First-principles data

## atomic I adsorbed on Si-terminated C54-TiSi2(111) precovered with 3.9 (Cp) per nm², 1.82 nm² cell
RPBE//rev-vdW-DF2 results
remark: the same calculation in rev-vdW-DF2 missed its lab check on clean surfaces; the surface itself rearranges; the layer has a lower arrangement that the search missed
adsorption energy E<sub>ads</sub> (negative = bound): -1.48 eV

## 2H-phase MoS<sub>2</sub> (P63/mmc) with 1.56% As-for-S substitution (dopant concentration 5.8×10²⁰ cm⁻³), bulk layered crystal, periodic array of neutral dopants, at the undoped r2SCAN+rVV10 lattice
r2SCAN on r2SCAN+rVV10 geometries results
remark: not checked against measurements
difference in Fermi level depth in the valence band (with SOC minus without, undoped host, rigid bands, equal hole count): 0.000 eV

## Ni/Si-terminated NiSi(111) precovered with 1.9 (EtCp) per nm², with SiH<sub>4</sub> adsorbed, 1.54 nm² cell
r2SCAN+rVV10//rev-vdW-DF2 results
remark: the same calculation in rev-vdW-DF2 missed its lab check on clean surfaces; an adsorbed state may be short-lived
adsorption energy E<sub>ads</sub> (negative = bound): -0.28 eV

## reaction CO* → C* + O* on Al/Co-terminated CoAl(110) precovered with 6.6 O per nm², 0.91 nm² cell
harmonic transition-state theory on rev-vdW-DF2 results
remark: this method missed its lab check on clean surfaces' barriers
300 °C reverse rate constant per site at unit coverages, log10(k/s⁻¹): -0.3